First-principles data

r²SCAN ΔSCF on r²SCAN+rVV10 geometries run on a-HfO2 (6.7 OH/nm²), surface O atom (bonded to Hf, and to Hf of the adsorbate; level with the adsorbate-free surface's top heavy atom) beside the adsorbed product of the step O-Hf(NMe2)3* + H2O → O-Hf(NMe2)2(OH)* + HNMe2 (earlier: Hf(NMe2)4 binds at O-H and loses NMe2 as HNMe2), adsorption density 0.84 nm⁻² (remark: its lab check passed, but had no case like this; one small patch, and a learned potential made the glass; the product may have lower forms) finished: core-level O 1s binding energy (from the vacuum level of the adsorbate-free surface, calibrated to one measured line) = 534.45 eV, core-level O 1s binding-energy shift (relative to the substrate's own line) = 0.10 eV, initial-state part of the O 1s shift (relative to the substrate's own line) = -0.11 eV, final-state (screening) part of the O 1s shift (relative to the substrate's own line) = 0.21 eV